Simulation summary

- the reaction H2* + F* → HF* + H* on Ru(0001): r2SCAN+rVV10//rev-vdW-DF2 (remark: not checked against measurements) reaction energy for separately adsorbed reactants and products 0.18 eV
- the reaction C2H5* + O* → CH3CH* + OH* on Mo(110): RPBE//rev-vdW-DF2 (remark: not checked against measurements) reaction energy for separately adsorbed reactants and products 0.82 eV